Neutral V$_{Au}$ (site 1 of 4) in Au$_{4}$Ga$_{3}$Sn$_{3}$ (P3m1) (vs. pure elements, 40 atoms/cell) was studied in HSE06 (remark: doubtful: it includes the strain energy of another functional's geometry), where its formation energy equals 0.55 eV.
Neutral V$_{Ge}$ (site 1 of 2) in GeSi$_{3}$ (P$\bar{4}$m2) (Si-rich environment, 48 atoms per supercell) was studied in HSE06 (remark: doubtful: it includes the strain energy of another functional's geometry), where its formation energy equals 3.34 eV.
Within r2SCAN-L, neutral V$_{S}$ (site 2 of 2) in Sc$_{4}$SeS$_{3}$ (P6$_{3}$/mmc) (vs. pure elements, 48 atoms/cell) (remark: doubtful: it includes the strain energy of another functional's geometry) is found to have a formation energy of 4.54 eV.
Within WC, neutral Ge$_{i}$ in Ge$_{2}$Si$_{3}$C$_{3}$ (Amm2) (vs. pure elements, 32 atoms/cell) (remark: doubtful: it includes the strain energy of another functional's geometry) is found to have a formation energy of 3.96 eV.